BaCa2Mg intermetallic (space group P4/mmm, #123), (110) surface plane, 8.3 Å film / r2SCAN+SOC / density of states within about 0.2 eV of the Fermi energy: 1.244 states/eV per atom
V4ZnGeC2 (space group P-6m2, #187), (11-20) surface plane, 5.9 Å film / LDA / density of states within about 0.2 eV of the Fermi energy: 0.885 states/eV per atom
Ti2SiAsTe2 (space group P-4m2, #115), two-dimensional (2D) nanosheet, 3 layers / rVV10 / density of states within about 0.2 eV of the Fermi energy: 0.368 states/eV per atom
ordered MgZr0.5Ti0.5 (space group P4mm, #99), (110) surface plane, 4.2 Å film / r2SCAN / density of states within about 0.2 eV of the Fermi energy: 1.135 states/eV per atom
MoCo3Al2 (space group P4/mmm), (101) surface, 7.9 Å film / PBEsol / density of states within about 0.2 eV of the Fermi energy: 0.831 states/eV per atom
FeCo4Ni (space group P3m1) / PBEsol / density of states within about 0.2 eV of the Fermi energy: 1.080 states/eV per atom / spin polarisation of the electronic states near the Fermi level: -52.50 % / G_H: 86.06 GPa / aggregate Young's modulus Y (VRH): 228.0 GPa / elastic stiffness coefficient c11: 351.9 GPa / elastic stiffness coefficient c12: 194.3 GPa
ZrV2Ga4 (space group I4/mmm) / r2SCAN / density of states within about 0.2 eV of the Fermi energy: 0.334 states/eV per atom
PtAu5 (space group Cmmm), (010) surface, 11.9 Å film / r2SCAN (remark: doubtful: the k-mesh, or the interpolation on it, may be too coarse) / density of states within about 0.2 eV of the Fermi energy: 0.320 states/eV per atom
V2RhC (space group R3m) / r2SCAN / density of states within about 0.2 eV of the Fermi energy: 0.672 states/eV per atom / average band velocity magnitude at E_F: 2.859 10⁵ m/s
GaGe2Bi (space group I-42d), (110) surface, 10.6 Å film / TM / density of states within about 0.2 eV of the Fermi energy: 0.202 states/eV per atom
barium scandium arsenide (BaSc2As2) (space group I4/mmm, #139), (100) surface plane, 4.4 Å film / PBEsol / density of states within about 0.2 eV of the Fermi energy: 1.357 states/eV per atom
TaPt2 intermetallic, (001) thin film, about 8 Å thick ({11-20} on the underlying hexagonal axes) / PBEsol+D3(BJ)-ATM / density of states within about 0.2 eV of the Fermi energy: 0.504 states/eV per atom